## β-gallium oxide, (Fe_Ga + F_O) complex, charge +1, spin 5/2, on the O site with 3 Ga at a mean 1.91 Å and the Ga site with 6 O at a mean 2.00 Å, about C1 symmetry, nucleus: O with 3 Ga at 1.89 to 2.05 Å and 1 Fe at 2.10 Å, 2.1 Å from the atom with the most spin
r2SCAN on HSE06 geometries results
remark: in a test radical the isotropic part was over 25% off the all-electron value
isotropic hyperfine parameter a for ¹⁷O: -10.8 MHz
¹⁷O anisotropic hfi parameter (A∥ − a)/2: -2.50 MHz

## α-quartz SiO2 (space group P3221), Ga on Si's site next to P on Si's site, charge +1, spin 1/2, about C1 symmetry, nucleus: O with 2 Si at 1.60 to 1.64 Å, 2.51 Å from the atom with the most spin
r2SCAN on HSE06 geometries results
remark: HSE06, which gave the structure, may spread the hole too far; in a test radical the isotropic part was over 25% off the all-electron value
isotropic hyperfine parameter a for ¹⁷O: -18.7 MHz
¹⁷O anisotropic hfi parameter (A∥ − a)/2: -17.8 MHz

## cubic yttrium oxide, (V_O + Ge_Y) complex, charge -2, spin 1/2, on the Y site with 6 O at a mean 2.28 Å, about C1 symmetry, nucleus: O with 3 Y at 2.11 to 2.19 Å, 3.3 Å from the atom with the most spin
HSE results
isotropic hyperfine parameter a for ¹⁷O: -10.3 MHz
¹⁷O anisotropic hfi parameter (A∥ − a)/2: -2.68 MHz
eQV_zz/h at the ¹⁷O nucleus: 1.07 MHz
ηQ: 0.56
Voronoi atomic spin population ρ: 0.025 electrons
s contribution to the site's PAW-sphere spin magnetisation: 0.001 electrons

## monoclinic hafnium oxide, (Cuᵢ + Sc_Hf) complex, charge -1, spin 1/2, about C1 symmetry, nucleus: O with 1 Cu at 1.94 Å, 2 Hf at 2.09 to 2.13 Å and 1 Sc at 2.14 Å, 1.94 Å from the atom with the most spin
HSE results
remark: this charge is never the stable one
isotropic hyperfine parameter a for ¹⁷O: -24.7 MHz
¹⁷O anisotropic hfi parameter (A∥ − a)/2: -11.2 MHz
eQV_zz/h at the ¹⁷O nucleus: -2.15 MHz
ηQ: 0.46
Voronoi atomic spin population ρ: 0.067 electrons
s contribution to the site's PAW-sphere spin magnetisation: 0.003 electrons

## hexagonal lanthanum oxide (space group P3̄m1, no. 164), (Oᵢ + Hf_La) complex, charge +2, spin 1/2, about C1 symmetry, nucleus: O with 1 Hf at 2.05 Å and 3 La at 2.43 to 3.03 Å, 2.43 Å from the atom with the most spin
HSE results
isotropic hyperfine parameter a for ¹⁷O: -43.5 MHz
¹⁷O anisotropic hfi parameter (A∥ − a)/2: -41.2 MHz
eQV_zz/h at the ¹⁷O nucleus: -4.66 MHz
ηQ: 0.31
Voronoi atomic spin population ρ: 0.256 electrons
s contribution to the site's PAW-sphere spin magnetisation: 0.007 electrons

## corundum (alumina), (Ga_Al + Ga_Al) complex, charge -1, spin 1/2, about C1 symmetry, nucleus: O with 3 Al at 1.81 to 1.92 Å and 1 Ga at 2.00 Å, 2.0 Å from the atom with the most spin
HSE results
remark: this charge is never the stable one
isotropic hyperfine parameter a for ¹⁷O: -169 MHz
¹⁷O anisotropic hfi parameter (A∥ − a)/2: -16.0 MHz
eQV_zz/h at the ¹⁷O nucleus: 1.88 MHz
ηQ: 0.79
Voronoi atomic spin population ρ: 0.106 electrons
s contribution to the site's PAW-sphere spin magnetisation: 0.018 electrons

## monoclinic zirconia (space group P2₁/c, no. 14), Pd_Zr center, charge -1, spin 1/2, about C1 symmetry, nucleus: O with 1 Pd at 1.97 Å and 2 Zr at 2.06 to 2.09 Å, 1.97 Å from the atom with the most spin
HSE results
isotropic hyperfine parameter a for ¹⁷O: -9.79 MHz
¹⁷O anisotropic hfi parameter (A∥ − a)/2: -3.69 MHz
eQV_zz/h at the ¹⁷O nucleus: -6.56 MHz
ηQ: 0.36
Voronoi atomic spin population ρ: 0.017 electrons
s contribution to the site's PAW-sphere spin magnetisation: 0.001 electrons

## cubic indium oxide, Cd_In center, charge +1, spin 1, on the In site with 6 O at a mean 2.19 Å, about C2 symmetry, nucleus: O with 1 Cd at 2.15 Å and 3 In at 2.18 to 2.21 Å, 2.84 Å from the atom with the most spin, mean of 2 alike
PBEsol on HSE06 geometries results
remark: a lower, rearranged state exists
isotropic hyperfine parameter a for ¹⁷O: -5.26 MHz
¹⁷O anisotropic hfi parameter (A∥ − a)/2: -11.2 MHz
eQV_zz/h at the ¹⁷O nucleus: -2.85 MHz
Voronoi atomic spin population ρ: 0.143 electrons

## α-quartz germanium dioxide (space group P3₁21, no. 152), (P_Ge + Hf_Ge) complex, charge 0, spin 1/2, about C1 symmetry, nucleus: O with 2 Ge at 1.73 to 1.79 Å, 1.79 Å from the atom with the most spin, the lower in isotropic coupling's size of 2 such
HSE results
remark: this charge is never the stable one
isotropic hyperfine parameter a for ¹⁷O: -48.0 MHz
¹⁷O anisotropic hfi parameter (A∥ − a)/2: -20.2 MHz
eQV_zz/h at the ¹⁷O nucleus: -6.66 MHz
ηQ: 0.86
Voronoi atomic spin population ρ: 0.115 electrons
s contribution to the site's PAW-sphere spin magnetisation: 0.006 electrons

## B1 magnesium oxide, (Ti_Mg + N_O) complex, charge 0, spin 1/2, about C4v symmetry, nucleus: O with 6 Mg at 2.09 to 2.10 Å, 4.71 Å from the atom with the most spin, mean of 8 alike
DD-PBE0 on HSE06 geometries results
isotropic hyperfine parameter a for ¹⁷O: -0.40 MHz
¹⁷O anisotropic hfi parameter (A∥ − a)/2: -0.16 MHz
eQV_zz/h at the ¹⁷O nucleus: 0.05 MHz
Voronoi atomic spin population ρ: 0.000 electrons

## IGZO (space group P2/m, no. 10), (V_In + W_In) complex, Ga and Zn ordered in rows, charge -1, spin 1/2, on the In site with 6 O at a mean 2.19 Å and the In site with 6 O at a mean 2.19 Å, about C1 symmetry, nucleus: O with 1 W at 2.03 Å, 1 Zn at 2.03 Å and 2 In at 2.21 to 2.27 Å, 2.03 Å from the atom with the most spin
HSE results
remark: sensitive to the k-mesh
isotropic hyperfine parameter a for ¹⁷O: -1.24 MHz
¹⁷O anisotropic hfi parameter (A∥ − a)/2: -5.97 MHz
eQV_zz/h at the ¹⁷O nucleus: -1.05 MHz
ηQ: 0.28
Voronoi atomic spin population ρ: 0.049 electrons
site-projected net spin of p character (PAW sphere): 0.015 electrons

## HZO (space group Pc, no. 7), (W_Hf + La_Zr) complex, polar orthorhombic phase, Hf and Zr in alternate (001) planes, charge -2, spin 3/2, about C1 symmetry, nucleus: O with 1 Hf at 2.03 Å and 2 Zr at 2.04 to 2.15 Å, 2.85 Å from the atom with the most spin
PBEsol on HSE06 geometries results
isotropic hyperfine parameter a for ¹⁷O: -9.77 MHz
¹⁷O anisotropic hfi parameter (A∥ − a)/2: -0.92 MHz
Voronoi atomic spin population ρ: 0.042 electrons

## zircon-type hafnium silicate, Co_Hf center, charge -1, spin 2, about C2v symmetry, nucleus: O with 1 Si at 1.62 Å, 1 Hf at 2.10 Å and 1 Co at 2.12 Å, 2.12 Å from the atom with the most spin, mean of 2 alike
DD-PBE0 on HSE06 geometries results
isotropic hyperfine parameter a for ¹⁷O: -13.2 MHz
¹⁷O anisotropic hfi parameter (A∥ − a)/2: -5.85 MHz
eQV_zz/h at the ¹⁷O nucleus: 3.58 MHz
Voronoi atomic spin population ρ: 0.121 electrons

## rutile TiO2 (space group P42/mnm), Al on Ti's site next to interstitial H, charge +1, spin 1/2, about C1 symmetry, nucleus: O with 1 Al at 1.94 Å and 2 Ti at 2.14 to 2.16 Å, with the most spin
HSE results
isotropic hyperfine parameter a for ¹⁷O: -52.9 MHz
¹⁷O anisotropic hfi parameter (A∥ − a)/2: -130 MHz
eQV_zz/h at the ¹⁷O nucleus: -14.1 MHz
ηQ: 0.09
Voronoi atomic spin population ρ: 0.875 electrons
s contribution to the site's PAW-sphere spin magnetisation: 0.013 electrons